First-principles data

NiFeNb$_4$ (P4/mcc, tetragonal) / DFT (r2SCAN) / site-projected magnetic moment of Nb: -0.11 Bohr magnetons / site-projected magnetic moment of Fe: 1.78 Bohr magnetons / site-projected magnetic moment of Ni: -0.12 Bohr magnetons